Computed values

r²SCAN gives V₅CrRu₂ in I4/mmm, no. 139 a logarithmic derivative of the magnetic moment with respect to volume of 10.3 and a bulk modulus B of 214 GPa.
r²SCAN predicts that Cu₆InO₈ in Fm3̄m, no. 225 has a logarithmic derivative of the magnetic moment with respect to volume of 0.51 and a bulk modulus B of 151 GPa.